Simulation summary

crystal, space group, functional, result
Br2 F4 Rb2 W1, "I4/mmm, No. 139", r²SCAN+U+rVV10, mean net atomic charge of Rb from Bader analysis 0.89 e; mean net atomic charge of W from Bader analysis 2.46 e; mean net atomic charge of Br from Bader analysis -0.61 e; mean net atomic charge of F from Bader analysis -0.75 e
K6 O4 Zn1, "P6_3mc, No. 186", r2SCAN meta-GGA, mean net atomic charge of K from Bader analysis 0.78 e; mean net atomic charge of Zn from Bader analysis 1.12 e; mean net atomic charge of O from Bader analysis -1.45 e
K4U3NbO12, Im-3m, r²SCAN+U, mean net atomic charge of K from Bader analysis 0.85 e; mean net atomic charge of U from Bader analysis 2.84 e; mean net atomic charge of Nb from Bader analysis 2.88 e; mean net atomic charge of O from Bader analysis -1.23 e
barium trisulfide (BaS3), "Aea2, No. 41", r²SCAN+rVV10, mean net atomic charge of Ba from Bader analysis 1.51 e; mean net atomic charge of S from Bader analysis -0.50 e
Ni1 Rh1 Sn2, "P-3m1, No. 164", r2SCAN meta-GGA, mean net atomic charge of Ni from Bader analysis -0.37 e; mean net atomic charge of Rh from Bader analysis -0.76 e; mean net atomic charge of Sn from Bader analysis 0.56 e
C26H22N2O10S2, "P-1, No. 2", r²SCAN+rVV10, mean net atomic charge of C from Bader analysis 0.18 e; mean net atomic charge of H from Bader analysis 0.21 e; mean net atomic charge of O from Bader analysis -1.34 e; mean net atomic charge of N from Bader analysis -1.38 e; mean net atomic charge of S from Bader analysis 3.40 e
Rh5 Sb1, "Cmmm, No. 65", r2SCAN meta-GGA, mean net atomic charge of Rh from Bader analysis -0.14 e; mean net atomic charge of Sb from Bader analysis 0.72 e
H4 O12 S3 Sr1, "P-1, No. 2", r²SCAN+rVV10, mean net atomic charge of Sr from Bader analysis 1.74 e; mean net atomic charge of H from Bader analysis 0.68 e; mean net atomic charge of S from Bader analysis 4.07 e; mean net atomic charge of O from Bader analysis -1.39 e
Y2TiPt3Al4, P-4m2, r2SCAN meta-GGA, mean net atomic charge of Y from Bader analysis 1.75 e; mean net atomic charge of Ti from Bader analysis 1.02 e; mean net atomic charge of Pt from Bader analysis -3.33 e; mean net atomic charge of Al from Bader analysis 1.37 e
Pt5Ag4, I4/mmm, r2SCAN meta-GGA, mean net atomic charge of Pt from Bader analysis -0.19 e; mean net atomic charge of Ag from Bader analysis 0.24 e
BaPtSbO6, P312, r2SCAN meta-GGA, mean net atomic charge of Ba from Bader analysis 1.71 e; mean net atomic charge of Pt from Bader analysis 1.82 e; mean net atomic charge of Sb from Bader analysis 2.99 e; mean net atomic charge of O from Bader analysis -1.09 e
Sr2SbCl, I41/amd, r²SCAN+rVV10, mean net atomic charge of Sr from Bader analysis 1.46 e; mean net atomic charge of Sb from Bader analysis -2.00 e; mean net atomic charge of Cl from Bader analysis -0.92 e
Mn1 Np1 S5 Sn2, "Cmc2_1, No. 36", r²SCAN+rVV10, mean net atomic charge of Mn from Bader analysis 1.21 e; mean net atomic charge of Np from Bader analysis 2.01 e; mean net atomic charge of Sn from Bader analysis 1.08 e; mean net atomic charge of S from Bader analysis -1.07 e
Co1 Sn3 Ti5, "P6_3/mcm, No. 193", r2SCAN meta-GGA, mean net atomic charge of Ti from Bader analysis 1.11 e; mean net atomic charge of Co from Bader analysis -1.20 e; mean net atomic charge of Sn from Bader analysis -1.44 e
Ag1 Cu2 La3, "P4/mmm, No. 123", r2SCAN meta-GGA, mean net atomic charge of La from Bader analysis 1.24 e; mean net atomic charge of Cu from Bader analysis -1.26 e; mean net atomic charge of Ag from Bader analysis -1.21 e
S4 Zr3, "Cmmm, No. 65", r2SCAN meta-GGA, mean net atomic charge of Zr from Bader analysis 1.85 e; mean net atomic charge of S from Bader analysis -1.39 e